First-principles data

crystal & space group & system & functional & a-axis length [Å] & c [Å] & ρ$_{calc}$ [g/cm³] & average nearest-neighbor distance ⟨d$_{NN}$⟩ [Å] & shortest center-to-vertex distance in the Si coordination polyhedron [Å] & maximum distance from Si to its first-shell neighbors [Å] \\
\hline
trigonal C$_7$GeSi$_6$Sn$_2$ & P3m1 & under biaxial strain of -3% in the (0001) plane & GGA-PBEsol & 3.159 & 23.75 & 4.551 & 1.970 & 1.843 & 1.929 \\